Calculated properties

DFT-r2SCAN run on wurtzite AlN (P63mc), complex of zirconium replacing aluminum and hydrogen at an interstitial site (Zr_Al–H_i), charge -1, Cs symmetry, atom: the defect's H, with 2 Al and 1 Zr as neighbours finished: single-atom (Einstein) wavenumber (stiffest axis, with all other atoms held) = 1866 cm-1, single-atom (Einstein) wavenumber (middle axis, with all other atoms held) = 1512 cm-1, single-atom (Einstein) wavenumber (softest axis, with all other atoms held) = 1211 cm-1
DFT-r2SCAN run on 4H-SiC (P63mc), Be on Si's site next to interstitial F, 4H polytype, charge 0, Cs symmetry, atom: the defect's Be, with 1 F and 2 C as neighbours finished: single-atom (Einstein) wavenumber (stiffest axis, with all other atoms held) = 808 cm-1, single-atom (Einstein) wavenumber (middle axis, with all other atoms held) = 769 cm-1, single-atom (Einstein) wavenumber (softest axis, with all other atoms held) = 371 cm-1